HSE06 predicts that the (10-11) Ta6V7 surface (R-3m) (8.5 Å film) (remark: doubtful: it includes the strain energy of another functional's geometry) has a surface energy σ of 2.94 J/m².